Computed values

| Compound | Symmetry | System | Functional | Magnetic moment of Mn (at the transition state) [μB] |
|---|---|---|---|---|
| Mo3Si (trimolybdenum silicide) | Pm-3n, cubic | Mn_i diffusion | RPBE on r²SCAN geometries | 0 |